Simulation summary

## Pd₄Ag₂Au₃ (space group Immm)
GGA-PBEsol results
D(E) averaged from about 0.2 eV below to about 0.2 eV above E_F: 0.534 states/eV per atom

## C₁₂H₁₀CuN₁₂ (space group P1̄), +1.5% biaxial strain in the (001) plane, other dimensions held
PBE0-1/3 results
net spin moment: 0.03 μ_B/atom

## LaYSbAs (space group R3m)
PET-OMAD-S (machine-learned potential) results
volume: 28.7 Å³ per atom

## TlGaF₆ (space group R3̄)
QSGW results
calculated minimum direct energy gap: 8.274 eV

## PbCdSn2Se4 (space group P2/m)
LDA results
formation energy from the elements: -0.44 eV/atom

## BaRhO₆Br (space group P312)
EV93 results
calculated band gap: 0.78 eV

## C22H14N2 (space group P21/c)
DD-RSH-CAM results
calculated band gap: 3.71 eV

## HfZr₃Co₄Pt₄In₄ (space group P4̄3m), spins tetrahedral
HSE06 results
remark: doubtful
E − E(parallel-spin start): 2.377 meV per Co atom

## ordered ZnSe₀.₁₂₅Te₀.₈₇₅ (space group Pmm2)
optB88-vdW+U results
remark: doubtful
extinction coefficient κ (λ = 589 nm): 0.255
extinction coefficient κ (λ = 193 nm): 2.456

## HfTa₃Nb₂Ru₆ (space group P4mm)
SevenNet-l3i5 (machine-learned potential) results
remark: without LO-TO splitting
highest optical phonon frequency at Γ: 183 cm^-1

## Pb₂MnWO₆ (space group C2/m)
WC results
largest atomic spin magnetic moment: 4.413 Bohr magnetons

## Hf₂CSe MAX phase, +2.4% biaxial strain in the (0001) plane, other dimensions held
LDA results
D(E) averaged from about 0.2 eV below to about 0.2 eV above E_F: 0.188 states/eV per atom